{"compound": "NH2 on the (211) surface of iridium precovered with 1.8 CH2CHCH2 species per nm²", "system": "surface cell area 1.09 nm²", "method": "rev-vdW-DF2", "shortest N-Ir distance (adsorbate N, surface Ir) [Å]": 2.09, "intra-adsorbate N–H bond length [Å]": 1.02}